## ZnGeF<sub>6</sub> (space group P-31c, No. 163), at T = 300 K
DFT-r2SCAN results
a-axis lattice thermal conductivity of a single 100 nm grain: 3.2 W/m-K
grain-interior phonon thermal conductivity parallel to b at 100 nm grain size: 3.2 W/m-K
intragrain lattice thermal conductivity along c for a grain size of 100 nm: 4.7 W/m-K

## Ca<sub>2</sub>Ta<sub>2</sub>O<sub>7</sub> (space group C2/m, No. 12), at T = 300 K
DFT-r2SCAN results
a-axis lattice thermal conductivity of a single 100 nm grain: 4.1 W/m-K
grain-interior phonon thermal conductivity parallel to b at 100 nm grain size: 2.8 W/m-K
intragrain lattice thermal conductivity along c for a grain size of 100 nm: 3.2 W/m-K

## Ca2PtGaO6 (space group P21/c), at 300 K
DFT-r2SCAN results
remark: metallic, and in good metals electrons carry most of the heat; the lattice part leaves out scattering by electrons, so may be too high
a-axis lattice thermal conductivity of a single 100 nm grain: 4.2 W/m-K
grain-interior phonon thermal conductivity parallel to b at 100 nm grain size: 4.3 W/m-K
intragrain lattice thermal conductivity along c for a grain size of 100 nm: 4.5 W/m-K

## K2CuNbS4 (space group Fddd), at 300 K
r2SCAN+rVV10 results
a-axis lattice thermal conductivity of a single 100 nm grain: 1.5 W/m-K
grain-interior phonon thermal conductivity parallel to b at 100 nm grain size: 0.50 W/m-K
intragrain lattice thermal conductivity along c for a grain size of 100 nm: 0.40 W/m-K